{"formula": "Ag3LiSe4Ti", "sg": "P-43m", "xc": "r2SCAN+rVV10", "energy above hull [meV/atom]": 59, "cohesive energy [eV/atom]": 3.66, "density [g/cm³]": 5.14}
{"formula": "Na2BaAl4Si4O16", "sg": "Iba2", "measured": "Na2BaAl4Si4O16 (banalsite, Ibam): density 3.065 g/cm³ (natural mineral, near-ideal composition)", "xc": "r²SCAN", "energy above hull [meV/atom]": 0.0, "cohesive energy [eV/atom]": 6.19, "density [g/cm³]": 3.07}